When BeCd4SSe4 in Imm2 is calculated with DFT (r2SCAN), the lowest ω_opt(Γ) (< 0 if imaginary) is 32.11 cm^-1, the average lattice thermal conductivity at 300 K is 3.066 W m⁻¹ K⁻¹ and the lattice thermal conductivity (κxx + κyy + κzz)/3 at 300 K with one isotope per element is 3.103 W m⁻¹ K⁻¹.
When TiNbGe in P-62m is calculated with DFT-PBEsol (remark: doubtful), the ρ(300 K) is 116.7 μΩ·cm.
When Ti2CuAg3 in P-6m2 (-1.5% biaxial strain in the (11-20) plane) is calculated with DFT-PBEsol, the calculated electronic band gap is 0.00 eV.
When CsRb3S2 in P-4m2 is calculated with DFT (r2SCAN), the calculated minimum direct band gap is 2.325 eV.